{"formula": "missing oxygen atom in amorphous In-Ga-Zn oxide with In, Ga and Zn in the atomic ratio 3:1:2", "case": "averaged over samples", "xc": "DD-PBE0", "remark": "a learned potential made the glass; not checked against measurements", "E_m (long-range, from the deepest site), q = +2 [eV]": 1.47}
{"formula": "the reaction CH3Cl* → CH3* + Cl* on N-terminated ε-TaN(10-11)", "xc": "harmonic transition-state theory on r2SCAN+rVV10//rev-vdW-DF2", "remark": "the same calculation in rev-vdW-DF2 missed its lab check on barriers", "log10(k_1/s⁻¹), forward step, T = 200 °C": 13.0, "log10(k_1/s⁻¹), forward step, T = 300 °C": 13.1, "log10(k_1/s⁻¹), forward step, T = 400 °C": 13.1, "log10 of the site-normalized backward rate constant in s⁻¹ at unit coverages, 300 °C": -11.6, "log10 of the reactive sticking probability at 300 °C": 0.0}
{"formula": "RuO4 adsorbed on the α-cristobalite SiO2 (101) surface (4.9 single silanols nm⁻²)", "case": "molecular adsorption, coverage 0.61 nm⁻²", "xc": "CCSD(T)-corrected RPA+rSE//r2SCAN+rVV10", "remark": "not checked against measurements", "adsorption energy, defined as E(adsorbate/surface) − E(surface) − E(free adsorbate) [eV]": -0.42}
{"formula": "dissociation of GeOBr⁻ into GeBr⁻ and O in the gas phase", "xc": "ωB97M-V//ωB97X-D3(BJ)", "remark": "not checked against measurements", "dissociation energy (T = 0 K) [eV]": 6.23}
{"formula": "α-Al2O3", "sg": "R-3c", "case": "vacancy-carbon pair (v_{Al}–C_{Al}), charge +2, spin 2, about C1 symmetry, nucleus: Al with 6 O at 1.89 to 1.94 Å, part of the defect, 3.69 Å from the atom with the most spin", "xc": "DD-PBE0 on HSE06 geometries", "remark": "the ground state is unsure", "e²qQ/h of ²⁷Al [MHz]": 3.50, "spin density integrated over the atom's Voronoi cell [electrons]": 0.000}
{"formula": "non-crystalline In–Ga–Zn oxide with [In]:[Ga]:[Zn] = 2:3:1", "case": "In atom (bonded to 5 O; 3.70 Å from the defect) at interstitial H (charge +1; as a hydroxyl; nearest metals Ga at 2.4 Å, Ga at 2.5 Å, Ga at 2.8 Å, Ga at 2.8 Å and In at 3.2 Å)", "xc": "LAK on r2SCAN geometries", "remark": "such values missed their lab check, which had only other elements; a learned potential made the glass", "¹¹⁵In quadrupole coupling C_Q (eQV_zz/h) [MHz]": -102}
{"formula": "Si4O5N2 in the amorphous state", "case": "reaction Si-N + H2O → Si-OH + H-N of one molecule with one Si-N bond, one site selected as typical, initial bond length 1.76 Å, attacked Si linked to 3 O and 1 N, leaving-group N to 3 Si at 111° and 119° to the bond being broken", "xc": "PBE0-D3(BJ) on r2SCAN+rVV10 geometries", "remark": "barely checked against measurements; a learned potential made the glass; probably about 0.2 eV too low, to judge by coupled cluster on molecules; the highest of 2 saddles", "transition-state energy relative to the gas-phase molecule and pristine glass [eV]": 1.55, "E_a (from the molecule's lowest state next to the bond) [eV]": 1.82}
{"formula": "acetic acid adsorbed on bare amorphous InGaZnO4", "case": "coverage 0.86 per nm², intact", "xc": "r2SCAN+rVV10", "remark": "not checked against measurements; one small patch, and a learned potential made the glass; at best metastable, as a reacted form is lower in r2SCAN+rVV10", "adsorption energy, defined as E(adsorbate/surface) − E(surface) − E(free adsorbate) [eV]": -1.77}